| compound | system | theory | surface energy σ [J m-2] |
|---|---|---|---|
| pyrite-type palladium diselenide | (001) facet, 6.2 Å thick layer | PBE | 0.2 |
| orthorhombic lanthanum tantalate | (010) facet, 7.5 Å thick layer | MACE-MPA-0+D3(BJ) (machine-learned potential) | 1.0 |